Calculated properties

Task: estimate the GLLB-SC result for Ruddlesden-Popper Sr2ZrO4 (space group I4/mmm) (-2.4% uniaxial strain along [001]) (remark: doubtful).
Answer: m_e* 0.62 m_e

Q: What does DFT-r2SCAN give for InAlPAs (space group P3m1) (on the lattice of InGaPAs)?
A: The calculated band gap is 1.74 eV.

Q: What does DFT-PBE give for ordered In0.25Ga0.5Al0.25Sb (space group Cm, monoclinic) (remark: doubtful)?
A: The elastic Debye temperature θ_D is 233.0 K.

Q: What does rVV10 give for CoNi2Si6 (space group P-3m1, trigonal) (+6.75% shear strain between [1-100] and [0001])?
A: The N(E) within ~0.2 eV of E_F is 0.234 states/eV per atom.

Q: What does DFT-r2SCAN give for rock-salt indium antimonide (+0.5% biaxial strain in the (001) plane)?
A: The N(E) within ~0.2 eV of E_F is 0.612 states/eV per atom, the mean Fermi velocity ⟨v_F⟩ is 9.788 10⁵ m/s, the strain energy is 0.567 meV per atom and the mean in-plane normal stress in the tension-positive convention is 0.602 GPa.

Q: What does DFT (LDA) give for an ultrathin sheet of ordered Hf0.5Zr0.5NBr (+6% uniaxial strain in its plane, at right angles to a shortest lattice vector)?
A: The electron affinity is 4.78 eV.

Task: estimate the DFT-PBE result for Co4PbZn (space group P-6m2, hexagonal).
Answer: density 10.22 g/cm^3, mean nearest-neighbour distance 2.408 Å, unit-cell parameter a 4.293 Å, c 5.173 Å and average distance from the Co site to its first coordination shell 2.727 Å

Q: What does HSE03 give for PtS4Zr (space group P2/m, monoclinic) (+1.5% uniaxial strain along [010]) (remark: doubtful: it includes the strain energy of another functional's geometry)?
A: The strain energy is 1.301 meV per atom.